Fe₆Mn (1 0 0) in #12, 4.4 Å thick film; BLYP; net magnetization: 2.35 μB/atom
Cd₃SSeTe (1 0 0) in #44, 8.9 Å thick film; DFT-PBE; valence band maximum below the vacuum level: 5.43 eV
Nb₂TaK₃O₉ in #99, neutral vacant niobium site (Va_Nb) (site 1 of 2), 30-site supercell; DFT-PBEsol (remark: doubtful: the moment doesn't fit the electron count, so bands are partly filled on this k-mesh); total spin magnetic moment of the cell: 4.874 μ_B; maximum spin magnetic moment on a single atom: 0.853 μ_B
C54 TiSi2 in Fddd, (001) surface, 17.0 Å film; vdW-DF-cx; average DOS within approximately ±0.2 eV of the Fermi level: 0.484 states/eV per atom
ordered Sn₀.₅Ge₀.₂₅Si₀.₂₅ (11-20) in #160, H-passivated thin film, t = 6.4 Å; DFT-HSE06; calculated direct band gap: 2.011 eV
WSiC₂ in #186, chromium substituting for tungsten (Cr_W), site fraction 1/8; SevenNet-0 (machine-learned potential); energy of substitution: -0.52 eV
PtSnS₂Se₂ in #156; rev-vdW-DF2; calculated electronic gap between occupied and empty levels: 0.173 eV
tin carbide (SnC) in #186; DFT-HSE06; calculated largest gap near EF: 1.701 eV; calculated electronic gap between occupied and empty levels: 1.701 eV
Na₄H₃F (1 1 0) in #123, 11.8 Å thick film; PBEsol+D3(BJ); calculated direct band gap: 3.521 eV
α-silicon nitride, carbon substituting for nitrogen (C_N) (site 2 of 4), site fraction 1/16; DFT (LDA); lattice parameter a: 7.814 Å; length of lattice vector c: 5.533 Å; average of the 3 shortest interatomic distances from the doping site: 1.802 Å; lattice volume change on a per-atom basis: 1.146 %
NbReSi in P31m, Ge substituting for Si (6-fold site), 1 in 9; DFT-PBE; energy of substitution: 1.03 eV
Zn₄MgS₄Se in #8, neutral vacant zinc site (Va_Zn) (site 1 of 4), 30-site supercell; DFT-PBEsol; average outward relaxation of the first-neighbor shell around the defect: -0.169 Å; greatest distance moved by any host atom: 0.193 Å